{"formula": "polar orthorhombic (Pca21) ZrO2 with La on 6.25% of the cation sites and Nb on 6.25% of the cation sites", "case": "(001) film at -2% biaxial strain, one quasi-random Zr28La2Nb2O64 cell, uniform polarization reversal with oxygen crossing the cation planes, through Pbcm", "xc": "HSE06 on r2SCAN+rVV10 geometries", "theoretical band gap (at the transition state) [eV]": 4.71}
{"formula": "polar Pca2₁ phase of Hf0.75Zr0.25O2 with 3.12 cat.% Ti", "case": "stress-free, one quasi-random Hf23Zr8TiO64 cell, uniform polarization reversal with oxygen crossing the cation planes, through Pbcm", "xc": "HSE06 on r2SCAN+rVV10 geometries", "theoretical band gap (at the transition state) [eV]": 4.77}
{"formula": "Sc-doped layered hexagonal ZnO with charge-compensating cation vacancies (Sc on 8.33%, vacancies on 4.17% of cation sites), layers held flat", "case": "stress-free, one quasi-random Zn42Sc4O48 cell", "xc": "HSE06 on r2SCAN+rVV10 geometries", "remark": "this method missed its lab check", "theoretical band gap (counting any defect levels) [eV]": 2.96}
{"formula": "wurtzite-structure GaN containing 16.7 at.% calcium and 16.7 at.% zirconium relative to total cations", "case": "(0001) film at 0% biaxial strain, one quasi-random Ga32Ca8Zr8N48 cell", "xc": "HSE06 on r2SCAN+rVV10 geometries", "remark": "this method missed its lab check", "theoretical band gap (counting any defect levels) [eV]": 2.49}
{"formula": "wurtzite-structure Al0.75Sc0.25N containing 2.08 at.% magnesium and 2.08 at.% hafnium relative to total cations", "case": "stress-free, one quasi-random Al34Sc12HfMgN48 cell", "xc": "HSE06 on r2SCAN+rVV10 geometries", "remark": "this method missed its lab check", "theoretical band gap (counting any defect levels) [eV]": 4.75}
{"formula": "P21/c-phase Hf0.5Zr0.5O2 with 6.25% of the cation sites taken by Al and 3.12% of the anion sites taken by Cl", "case": "stress-free, one quasi-random Hf15Zr15Al2O62Cl2 cell", "xc": "HSE06 on r2SCAN+rVV10 geometries", "remark": "not checked against measurements", "theoretical band gap (counting any defect levels) [eV]": 5.38}
{"formula": "layered hexagonal (held flat) GaN with Fe on 4.17% of the cation sites", "case": "stress-free, one quasi-random Ga46Fe2N48 cell", "xc": "PBEsol", "remark": "the same calculation in HSE06 missed its lab check", "theoretical band gap (counting any defect levels) [eV]": 0.99}
{"formula": "Er-doped polar orthorhombic ZrO2 (Pca2₁) with Er on 6.25% of cation sites and charge-compensating vacancies on 1.56% of O sites", "case": "clamped to the polar phase's (001) plane at 0% biaxial strain, in its own lowest orientation, one quasi-random Zr30Er2O63 cell", "xc": "PBEsol", "remark": "not checked against measurements; 4f levels left out", "theoretical band gap (counting any defect levels) [eV]": 3.33}
{"formula": "rutile TiO2 supercell (16 formula units) with 2 Ga and 1 Mo substituting for Ti atoms", "case": "lowest arrangement found, stress-free, space group Fmm2", "xc": "LDA", "remark": "not checked against measurements", "theoretical band gap [eV]": 1.65}
{"formula": "La/V co-doped tetragonal HfO2 (P42/nmc) with 9.38% La and 9.38% V on the cation sites", "case": "stress-free, one quasi-random Hf26La3V3O64 cell", "xc": "PBEsol", "remark": "not checked against measurements; the tetragonal cell is distorted, and is tetragonal only on average", "theoretical band gap (counting any defect levels) [eV]": 2.22}
{"formula": "t-Hf0.25Zr0.75O2:Ca (P42/nmc) with 6.25% Ca on the cation sublattice and 3.12% charge-compensating V_O on the O sublattice", "case": "stress-free, one quasi-random Zr23Hf7Ca2O62 cell", "xc": "LDA", "remark": "not checked against measurements; the tetragonal cell is distorted, and is tetragonal only on average", "theoretical band gap (counting any defect levels) [eV]": 3.95}
{"formula": "TiO2:Er,Ta (α-PbO2 type, 1 Er_Ti + 1 Ta_Ti per 16 f.u.)", "case": "lowest arrangement found, stress-free, space group P1", "xc": "HSE06 on r2SCAN+rVV10 geometries", "remark": "not checked against measurements; the α-PbO2-type cell's phonons weren't tested; 4f levels left out", "theoretical band gap [eV]": 4.35}